Calculations on ScZrRuIr intermetallic (F-43m, cubic) with r2SCAN meta-GGA yield a bulk modulus of 187 GPa. Calculations on yttrium ruthenium germanide (Y2RuGe2) (C2/m, monoclinic) with r2SCAN meta-GGA yield a states at the Fermi level per eV per atom of its element (Y 4d) of 0.65, a states at the Fermi level per eV per atom of its element (Ru 4d) of 0.60, a states at the Fermi level per eV per atom of its element (Ge 4s) of 0.016 and a states at the Fermi level per eV per atom of its element (Ge 4p) of 0.20. Calculations on MgBrCl (C2/m, monoclinic) with HSE06 hybrid DFT yield a theoretical band gap of 6.03 eV. Calculations on calcium aluminum chromium oxide (Ca4Al6CrO16) (I-4, tetragonal) with r2SCAN meta-GGA yield a gap slope with pressure of 24.1 meV/GPa, a theoretical gap slope with log volume of -1.88 eV, a theoretical least direct gap slope with log volume of -1.88 eV and a hydrostatic bulk modulus of 78.0 GPa. Calculations on Ba3Sr2Al5Sn (P-6m2) with r2SCAN meta-GGA yield a states at the Fermi level of 0.32 per eV per atom. With r2SCAN+rVV10, we obtain for Rb2Hg2PtBr8 (C2/m) a mean Bader basin volume (Rb) of 27.6 Å³, a mean Bader basin volume (Hg) of 24.0 Å³, a mean Bader basin volume (Pt) of 23.2 Å³ and a mean Bader basin volume (Br) of 34.9 Å³. With r2SCAN meta-GGA, we obtain for Sc4Se3S2 (C2/m) an interband ε2 (0.5 eV) of 18, an interband ε2 (0.75 eV) of 11, an interband ε2 (1 eV) of 5.4, an interband ε2 (1.25 eV) of 2.7, an interband ε2 (1.5 eV) of 1.8 and an interband ε2 (2 eV) of 1.3. With r2SCAN meta-GGA, we obtain for Hf2PdGe2 (C2/m) an absorption of a small sphere in water (400 to 700 nm) of 14 μm²/μm³ and an absorption of a small sphere in water (700 to 1350 nm) of 5.1 μm²/μm³.